Simulation summary

* strontium carbide [P3121]: r²SCAN calculated density 3.22 g/cm^3, formation energy ΔE_cp relative to the most competing phases 12 meV atom⁻¹, energy of cohesion 5.81 eV/atom [experimental value: SrC2 (I4/mmm): density 3.19 g/cm³ (pycnometry)]
* Re23OsAl24Si24H [P1], non-spin-polarized: r²SCAN calculated density 9.90 g/cm^3, energy of cohesion 5.67 eV/atom
* Cs4RbBiNbO3 [P21/c]: r2SCAN+rVV10 calculated density 4.36 g/cm^3, formation energy ΔE_cp relative to the most competing phases 75 meV atom⁻¹, energy of cohesion 3.76 eV/atom
* potassium bismuthate [R-3]: r²SCAN calculated density 5.75 g/cm^3, formation energy ΔE_cp relative to the most competing phases -55 meV atom⁻¹, energy of cohesion 3.62 eV/atom
* CaBe2As2 [P-3m1]: r²SCAN calculated density 3.92 g/cm^3, energy of cohesion 3.84 eV/atom
* Sr5Cr2O7 [Immm]: r²SCAN calculated density 5.12 g/cm^3, formation energy ΔE_cp relative to the most competing phases 11 meV atom⁻¹, energy of cohesion 5.29 eV/atom
* Sc2RuSi2 [P4/mbm]: GGA-PBEsol calculated density 5.09 g/cm^3, formation energy ΔE_cp relative to the most competing phases 25 meV atom⁻¹, electronic DOS g(E_F) 0.49 per eV per atom
* LiTa2Se4 [Pmma]: r²SCAN calculated density 7.95 g/cm^3, formation energy ΔE_cp relative to the most competing phases -10 meV atom⁻¹, energy of cohesion 5.04 eV/atom, electronic DOS g(E_F) 0.19 per eV per atom
* MnP-type molybdenum monoarsenide: r²SCAN calculated density 8.72 g/cm^3, formation energy ΔE_cp relative to the most competing phases 43 meV atom⁻¹, energy of cohesion 4.51 eV/atom, electronic DOS g(E_F) 0.51 per eV per atom
* Ca2LaYGa2O8 [Pmc21]: r²SCAN calculated density 5.50 g/cm^3, formation energy ΔE_cp relative to the most competing phases 77 meV atom⁻¹, energy of cohesion 5.90 eV/atom
* Ac3GeN [Pm-3m]: r²SCAN calculated density 8.80 g/cm^3, formation energy ΔE_cp relative to the most competing phases 147 meV atom⁻¹, energy of cohesion 4.63 eV/atom, electronic DOS g(E_F) 0.57 per eV per atom
* TiGeO4 [I-4m2]: r2SCAN+rVV10 calculated density 4.68 g/cm^3, formation energy ΔE_cp relative to the most competing phases 69 meV atom⁻¹, energy of cohesion 5.97 eV/atom